actinium iron oxide (AcFeO$_3$) in No. 74 was studied in r2SCAN+U, where its electrons per atom (filled shells, O 2p) equals 4.9 and its band centre from the valence band top (filled shells, O 2p) equals -2.44 eV.